Calculated properties

Formula & Symmetry & Method & E$_{f}$ [eV atom⁻¹] \\
\hline
Ag$_{7}$Te$_{3}$S & Cm & r2SCAN+rVV10 & 0.0 \\
Nd$_{2}$Pt$_{2}$O$_{7}$ & Fd$\bar{3}$m & r²SCAN & -2.1 \\
Cu2AlBS4 & I-4 & r2SCAN+rVV10 & -0.7 \\
Li$_{2}$Sr$_{3}$Bi$_{3}$ & Cmcm & r2SCAN+rVV10 & -0.9 \\
ZrMoN & P4/nmm & r²SCAN & -1.3 \\
TaIr$_{4}$Al$_{3}$ & P4/mmm & r²SCAN & -0.8 \\
BaCu$_{4}$O$_{4}$ & P4/nbm & r²SCAN & -1.1 \\
Na$_{2}$Zn$_{2}$Si$_{2}$O$_{7}$ & Ama2 & r²SCAN & -2.4 \\
Pd2Au7 & P-31m & r²SCAN & -0.1 \\
SrGe$_{2}$ & P$\bar{3}$m1 & vdW-DF-cx & -0.6 \\
ThAs & Fm-3m & r²SCAN & -1.6 \\
tetragonal scheelite BiVO$_{4}$ & - & r²SCAN & -2.1 \\
YPtGa$_{3}$ & I4mm & r²SCAN & -0.8 \\
HfSnO4 & P2/c & r2SCAN+U & -2.9 \\
Rb3MnH5 & I4/mcm & r²SCAN & -0.2 \\
GeVO4 & I41/amd & r²SCAN & -1.9 \\